First-principles data

With ωB97X-D3(BJ), we obtain for gaseous SnH(vinyl)⁺ (doublet, rearranged, cation of: hydrido(vinyl)tin) a charge on the Sn atom from Hirshfeld population analysis (HPA) of 0.73 e and a Hirshfeld atomic spin population of tin of 0.71.

With HISS, we obtain for the oxygen vacancy near the interface of a HfO2/SiO2 bilayer on (001)-oriented Si0.75Ge0.25 strained to the lattice parameter of Si (1.2 Å into the amorphous SiO2 from interface 1, the upper (001) face of Si0.75Ge0.25 against SiO2, total charge +1, reaction: among the atoms of Si-H-Si, a step that breaks Si-H and forms O-H) (remark: one path at one site in one model; the products have a lower arrangement; not checked against measurements) a total-energy change from initial to final state of 1.89 eV.

Calculations on anatase-structured TiO2–ZrO2 ordered as a (001) superlattice (1 and 1 cation planes in turn, stress-free, space group C2, the ideal anatase cell's axes a ≤ b, single domain at 0 K and fixed strain) with DFT-LDA (remark: the same calculation in r2SCAN+rVV10 missed its lab check; the cell is polar, so this may be a frozen ferroelectric's response) yield an average static dielectric constant of 42.4, an out-of-plane static relative permittivity of 23.8, a static dielectric constant along a of 51.5, an εb(0) of 51.5 and a static εr along c of 24.1.

Calculations on 2H-MoSe2 (P63/mmc) with 12.5% of the Mo atoms replaced by Ta (2.0×10²¹ cm⁻³) (bulk layered crystal, periodic array of neutral dopants, at the undoped r2SCAN+rVV10 lattice, no spin-orbit coupling) with HSE06 on r2SCAN+rVV10 geometries (remark: not checked against measurements) yield a shift due to doping of the lowest-energy minority-spin level arising from the splitting of the valence band maximum (VBM) of -0.744 eV, a minority-spin spectral weight of the lowest level of the split valence band edge of 9 %, a doping-induced shift of the second-lowest level of the split valence band edge (minority spin) of 0.322 eV and a share of the valence-band-edge spectral weight in its second-lowest split component (minority spin) of 88 %.

With HSE06 hybrid DFT, we obtain for Se_P in free-standing monolayer phosphorene (remark: a charge is only barely stable) an equilibrium charge state at midgap of 0.00 e, a most positive thermodynamically stable charge of 1 e and a most negative stable charge state of -1 e.

With HSE06 hybrid DFT, we obtain for an interstitial O2 molecule in amorphous In-Ga-Zn oxide (In:Ga:Zn = 5:1:3) (remark: a learned potential made the glass; not checked against measurements, and a related check on crystals missed; the sites that gave a value needn't be typical) a std. dev. of the (0/-2) CTL over sites bordering voids of 0.34 eV.

Calculations on the reaction Al(N(CH3)2)3* + ScI3* → Al(N(CH3)2)3I* + ScI2* on Al/Sc-terminated Al3Sc(111) with optB88-vdW//rev-vdW-DF2 (remark: this method puts whole depositions too far uphill) yield a reaction energy at infinite separation of the adsorbed species of 0.92 eV.

Calculations on gaseous CoO2⁺ (triplet, rearranged, cation of: cobalt dioxide) with ωB97X-D3(BJ) (remark: lacks the spin-orbit correction) yield a harmonic normal-mode frequency no. 1 of 3 counted from the lowest of 368 1/cm, a harmonic normal-mode frequency no. 2 of 3 counted from the lowest of 428 1/cm and a harmonic normal-mode frequency no. 3 of 3 counted from the lowest of 1322 1/cm.

With r2SCAN with semicore states, we obtain for an O atom (bonded to 2 In, 1 Ga and 1 Zn at 1.85 to 2.42 Å) in amorphous InGaZnO_x (In/Ga/Zn molar ratio 2/2/1) (defect-free, quenched sample 7) (remark: such values missed their lab check; a learned potential made the glass; the sign means little, as η is near 1) an electric quadrupole coupling constant C_Q of the O-17 nucleus of 2.36 MHz.

With r2SCAN on r2SCAN+rVV10 geometries, we obtain for a free-standing (112) film of 8 cation layers cut from tetragonal (P42/nmc) HfO2 (indexed on a 3.6 × 3.6 × 5.2 Å cell, with 1 HCl taken up on each face per 36 Å² cell) (remark: not checked against measurements) a ΔE_bulk of the parent phase relative to the m-phase (P21/c) of 147.5 meV per cation.

Calculations on an In atom (bonded to 5 O; 3.89 Å from the defect) at an O vacancy holding two H (charge +2; as one H on metal and a hydroxyl; the missing O was bonded to 1 In, 1 Ga and 1 Zn; nearest metals In at 2.0 Å, Ga at 2.0 Å, Zn at 2.5 Å, Zn at 2.9 Å and Ga at 2.9 Å) in InGaZnO4 (amorphous, quench rate = 3 K/ps) with r2SCAN meta-GGA (remark: such values missed their lab check, which had only other elements; a learned potential made the glass) yield a QCC C_Q for In-115 of 246 MHz and a quadrupole asymmetry parameter η of 0.53.

With HSE06-D3//r2SCAN+rVV10, we obtain for HCl adsorbed on β-Si3N4(0001) with 6.0 NH2 and 6.0 NH per nm² (coverage 0.67 per nm², reacted: split into Cl (unbound) and H (on N), 1 Cl-H bond opened) (remark: not checked against measurements; other products may be lower) a reactive adsorption energy from the gas (negative if exothermic) of -1.08 eV.